DFT results

compound	symmetry	system	functional	nearest-neighbour Ta–C distance, charge state +2 [Å]	Ta dopant offset from the lattice site at q = +2 [Å]	nearest-neighbour Ta–Si distance, charge state +1 [Å]	Ta dopant offset from the lattice site at q = +1 [Å]	nearest-neighbour Ta–Si distance, charge state 0 [Å]	Ta dopant offset from the lattice site at q = 0 [Å]
4H-SiC	P63mc	Ta on C's site, on the 2a site with 4 Si neighbours at a mean 1.89 Å	r²SCAN	2.30	0.94	2.29	0.93	2.26	1.00